Simulation summary

α-AlF3(01-12) at its sixfold site, reaction Al(CF3COO)* + 2 F* → Al vacancy + AlF2(CF3COO)(g) at a top Al atom (originally bonded to 6 F), 1.92 nm² cell by rev-vdW-DF2//r2SCAN+rVV10 (remark: not checked against measurements) -> desorption energy of the volatile etch product 5.57 eV
fluorinated monoclinic HfO2(-111), with 18.3 F per nm², reaction Hf(NH2)2* + 2 F* → Hf vacancy + HfF2(NH2)2(g) at a top Hf atom (originally bonded to 6 F; already out on the surface, 6.3 Å from its lattice site), in a rebuilt form of the surface, 1.31 nm² cell by HSE06-D3(BJ)//r2SCAN+rVV10 (remark: not checked against measurements; the surface has many rebuilt forms, and lower ones may exist; the surface is metastable, as it has a lower form) -> desorption energy of the volatile etch product 3.24 eV